First-principles data

We ran hybrid DFT (HSE06) on Si on Ga's site with added H near the interface of Al2SiO5 on GaN(0001) (d = 3.5 Å into GaN, interface 1: Ga-polar GaN(0001)/Al2SiO5) (remark: one site in one model; not checked against measurements) and found that its binding energy of H (positive for bound) referenced to the H interstitial 5.1 Å deep in GaN, E_F at the conduction-band minimum of GaN is 0.55 eV. When O on N's site with added H near the interface of Al2O3 on GaN(0001) (d = 4.1 Å into GaN, interface 1: Ga-polar GaN(0001)/Al2O3) is calculated with DFT (r2SCAN) (remark: one site in one model; the passivant doesn't stay bonded at the defect; not checked against measurements), the binding energy of H (positive for bound) referenced to the H interstitial 5.1 Å deep in GaN, E_F at the conduction-band minimum of GaN is 1.08 eV.